Simulation summary

Crystal	Symmetry	Theory	Remark	Enthalpy of mixing ΔH$_{mix}$ from the P$\bar{1}$ end members Mg$_{2}$HfTiN$_{4}$ and Mg$_{2}$HfTiP$_{4}$ [meV/atom]
Mg2HfTiP3N	C2/m	MACE-MPA-0 (machine-learned potential)	doubtful: the cell and its end members may not have kept one structure	238.4